* Ge4 Si3 (space group #44), In_Si defect (site 6 of 6), 1 out of 12: r²SCAN lattice constant a 3.943 Å, lattice constant b 3.943 Å, lattice constant c 39.63 Å, mean distance from the doped site to its 4 nearest neighbours 2.589 Å, change in volume per atom 2.115 %
* Pb1 S2 Sn1 (space group #1), I_S defect (site 2 of 6), 1 out of 12: PBEsol lattice constant a 4.174 Å, lattice constant b 7.260 Å, lattice constant c 10.95 Å, mean distance from the doped site to its 6 nearest neighbours 3.199 Å, change in volume per atom 3.798 %
* V3Ru3Ga2 (space group R3m): r²SCAN lattice constant a 4.227 Å, lattice constant c 20.73 Å, density 9.249 g/cm³, mean distance to the nearest neighbour 2.564 Å, shortest distance between two atoms 2.545 Å
* Ba3 Nb2 O9 Ti1 (space group #164): r²SCAN lattice constant a 5.750 Å, lattice constant c 7.047 Å
* GeAs2Te4 (space group R-3m), Fe substituting for Ge, 14.3% Fe: r2SCAN+rVV10 lattice constant a 4.086 Å, lattice constant c 40.13 Å, mean distance from the doped site to its 6 nearest neighbours 2.819 Å, change in volume per atom -0.360 %
* W4PtCuAl10 (space group I4/mmm), Fe substituting for Al (next to 8 Al and 4 W), 5% Fe: r²SCAN lattice constant a 5.367 Å, lattice constant c 16.37 Å, mean distance from the doped site to its 12 nearest neighbours 2.775 Å, change in volume per atom -0.423 %
* Fe1 Ni1 Pd1 (space group #107): PBEsol lattice constant a 2.619 Å, lattice constant c 10.69 Å, density 10.02 g/cm³, mean distance to the nearest neighbour 2.506 Å, shortest distance between two atoms 2.449 Å
* SrCu2O3 (space group Cmmm), Co substituting for Cu, 12.5% Co: r²SCAN lattice constant a 3.948 Å, lattice constant b 11.49 Å, lattice constant c 3.501 Å, change in volume per atom 0.334 %